When Al₂Fe [Fm3̄m, no. 225] is calculated with r²SCAN, the net magnetic moment μ is 0.00 μ_B/atom. When PtTeIBr [P2₁/m, no. 11] is calculated with optB86b-vdW, the sliding energy barrier is 9.97 meV Å⁻² and the interlayer sliding barrier (at the harder gap if there are two) is 9.97 meV Å⁻². We ran r2SCAN+U, scaled to measurement on ZnCdSrF₆ [Cmc2₁, no. 36] (ion: Mn2+) and found that its Mn²⁺ luminescence energy from r2SCAN+U is 2.17 eV. When Mg3ZnO4 [I4/mmm] is calculated with HSE06, the computed minimum direct band gap is 5.47 eV. We ran r²SCAN on KNaSiH6 [F-43m] and found that its theoretical density is 1.54 g/cm³, its energy above the convex hull of competing phases is 15 meV per atom and its E_coh is 2.47 eV per atom. When MgPdF6 [R-3] is calculated with DD-r2SCANH with spin-orbit coupling, the computed band gap is 6.63 eV. When AlIrSi [F4̄3m, no. 216] is calculated with r²SCAN, the formation energy from the elements is -0.67 eV per atom. We ran r2SCAN+rVV10 on MoTe2 [P21/m] and found that its energy of exfoliation is 21.0 meV Å⁻².